compound, system, functional, remark, Sc 2p XPS chemical shift vs. Sc on the Al site (q = 0) [eV]
wurtzite AlN, "Ge-Sc pair (Ge_Al–Sc_Al), charge +1, atom: Sc with 4 N at 2.03 to 2.08 Å, part of the defect", HSE06 ΔSCF on r²SCAN geometries, "such values missed their lab check, which had only other elements", 0.59